Computed values

crystal; symmetry; method; result; expt.
Cs₂La₂SSe₃; P3m1; PET-OMat-S (machine-learned potential); "C44 15.98 GPa; isotropic Poisson ratio (VRH) 0.267"; -
HfRu₆Zn; P6̄m2; MACE-MPA-0 (machine-learned potential); "C44 57.53 GPa; maximum phonon frequency at Γ (simulation cell) 201.2 cm⁻¹; isotropic Poisson ratio (VRH) 0.367; polycrystalline longitudinal sound velocity 4.828 km s⁻¹; v_t (polycrystal) 2.213 km s⁻¹; Debye temperature derived from elastic moduli 301.8 K"; -
CdSe₃TeZn₃; P3m1; PBEsol; "C44 17.43 GPa; isotropic Poisson ratio (VRH) 0.331; polycrystalline longitudinal sound velocity 3.865 km s⁻¹; v_t (polycrystal) 1.944 km s⁻¹; Debye temperature derived from elastic moduli 221.8 K"; -
La2Si2O7; P43212; SevenNet-0 (machine-learned potential); "C44 16.31 GPa; maximum phonon frequency at Γ (simulation cell) 945.5 cm⁻¹; isotropic Poisson ratio (VRH) 0.358; polycrystalline longitudinal sound velocity 5.657 km s⁻¹; v_t (polycrystal) 2.657 km s⁻¹; Debye temperature derived from elastic moduli 367.8 K"; -
chalcopyrite AgInS2; I-42d; BEEF-vdW; "C44 20.04 GPa; isotropic Poisson ratio (VRH) 0.364; polycrystalline longitudinal sound velocity 3.780 km s⁻¹; v_t (polycrystal) 1.747 km s⁻¹; Debye temperature derived from elastic moduli 198.0 K"; Debye temperature 201 K (chalcopyrite)
Mo₃Nb₅; P4/mmm; SevenNet-0 (machine-learned potential); "C44 20.31 GPa; isotropic Poisson ratio (VRH) 0.442; polycrystalline longitudinal sound velocity 5.280 km s⁻¹; v_t (polycrystal) 1.700 km s⁻¹; Debye temperature derived from elastic moduli 222.5 K"; -
Hf2ZrC2N; P3m1; MACE-MPA-0 (machine-learned potential); "C44 192.0 GPa; isotropic Poisson ratio (VRH) 0.221; polycrystalline longitudinal sound velocity 6.925 km s⁻¹; v_t (polycrystal) 4.147 km s⁻¹; Debye temperature derived from elastic moduli 590.2 K"; -
AuCu₂Sn₄; R3̄m; PET-OMat-S (machine-learned potential); "C44 23.34 GPa; isotropic Poisson ratio (VRH) 0.365; polycrystalline longitudinal sound velocity 3.336 km s⁻¹; v_t (polycrystal) 1.536 km s⁻¹; Debye temperature derived from elastic moduli 184.0 K"; -
Ga₂MoTi₃; P4/mmm; SevenNet-0 (machine-learned potential); "C44 35.42 GPa; isotropic Poisson ratio (VRH) 0.423; polycrystalline longitudinal sound velocity 4.891 km s⁻¹; v_t (polycrystal) 1.786 km s⁻¹; Debye temperature derived from elastic moduli 239.1 K"; -
AuInTe₂; I4̄2m; MACE-MPA-0+D3(BJ) (machine-learned potential); "C44 7.70 GPa; isotropic Poisson ratio (VRH) 0.333"; -
CaS₄Sr; P4/nbm; PBEsol; "C44 32.21 GPa; isotropic Poisson ratio (VRH) 0.250; polycrystalline longitudinal sound velocity 5.639 km s⁻¹; v_t (polycrystal) 3.256 km s⁻¹; Debye temperature derived from elastic moduli 386.3 K"; -
AuBiSn; P3m1; PET-OMat-S (machine-learned potential); "C44 12.90 GPa; isotropic Poisson ratio (VRH) 0.419; polycrystalline longitudinal sound velocity 2.222 km s⁻¹; v_t (polycrystal) 0.831 km s⁻¹; Debye temperature derived from elastic moduli 92.96 K"; -